Formula  Space group  Case  Method  Remark  Result
aminated m-HfO2(001) (initially 3.8 μ-NH2 nm⁻² and 3.8 μ-OH nm⁻²) at an adsorbed HCl coverage of 3.8 nm⁻²  -  surface unit cell of 1.05 nm²  r²SCAN+rVV10  a rebuilt layer, which a real surface needn't reach; the starting surface has a lower form  mean Bader charge before the modification (surface N bonded to 1 H of the added atoms) -1.33 e; mean Bader charge after the modification (surface N bonded to 1 H of the added atoms) -1.18 e; mean length of the intact back bonds to Hf before the modification (surface N bonded to 1 H of the added atoms) 2.200 Å; mean length of the intact back bonds to Hf after the modification (surface N bonded to 1 H of the added atoms) 2.361 Å
SiF3CH3* → CH3* + SiF3* step on ruthenium/silicon-terminated CsCl-type RuSi(110)  -  -  r²SCAN+rVV10//rev-vdW-DF2  the same calculation in rev-vdW-DF2 missed its lab check; DFT didn't follow the whole path  activation barrier from the adsorbed reactant 1.14 eV; energy of the transition state relative to the gas-phase reactant 0.79 eV
interstitial N2 molecule in InGaZnO4 (amorphous)  -  adjacent to a void, where the charge 0 state is an N2 molecule with no metal bound to either N, Fermi energy at the conduction band edge, relative to gaseous N2  r²SCAN  a learned potential made the glass; not checked against measurements; without dispersion; one site in one model  formation energy (charge 0) 0.36 eV
thermal ALD process for Mo3Si with Mo(C6H6)2 as the first precursor and Si2H6 as the second reactant on Si-terminated Mo3Si(110)  -  doses: 10 Pa for 2 s then 100 Pa for 10 s, with 5 s purges  a mean-field microkinetic model on r²SCAN+rVV10//rev-vdW-DF2 (worse than guessing on published processes)  this model missed its lab check; the model has no sink for the precursor's carbon, so any that stays limits growth; no growth of Mo3Si, with solid SiC favoured; that may be false, as this functional puts deposition too far uphill  net Mo growth per cycle (300 °C) 0.00 atoms/nm²; net Si growth per cycle (300 °C) 0.00 atoms/nm²; net Mo growth per cycle (400 °C) 0.00 atoms/nm²; net Si growth per cycle (400 °C) 0.00 atoms/nm²
scission of Al(C2H5)F* into Al(C2H5)* and F* on γ-TiAl(110) terminated by Al  -  -  optB88-vdW//rev-vdW-DF2  the same calculation in rev-vdW-DF2 missed its lab check  activation barrier from the adsorbed reactant 0.41 eV
isolated neutral Li–Ge atom pair  -  lowest-energy state found, with respect to the isolated atoms  scalar-relativistic ωB97M-V  not checked against measurements  interaction energy (1.3 Å apart) 6.857 eV; interaction energy (1.4 Å apart) 4.735 eV; interaction energy (1.5 Å apart) 3.149 eV; interaction energy (1.6 Å apart) 1.668 eV; interaction energy (1.8 Å apart) -0.203 eV; interaction energy (2 Å apart) -1.127 eV
α-quartz SiO2  P3221  As on Si's site next to N on O's site, charge +1, spin 1/2, about C1 symmetry, nucleus: O with 1 Si at 1.67 Å and 1 As at 1.68 Å, 2.78 Å from the atom with the most spin  PBEsol on HSE06 geometries  -  isotropic ¹⁷O hyperfine coupling a -0.14 MHz; axial ¹⁷O hyperfine coupling b (A∥ = a + 2b) -5.23 MHz; quadrupole coupling eQVzz/h of ¹⁷O -8.32 MHz; net spin on the atom (in its Voronoi cell) 0.027 electrons
elementary step NH3* + Cl* → NH2* + HCl* on Co(0001)  -  -  optB88-vdW//rev-vdW-DF2  not checked against measurements  reaction energy (each species adsorbed separately) 1.74 eV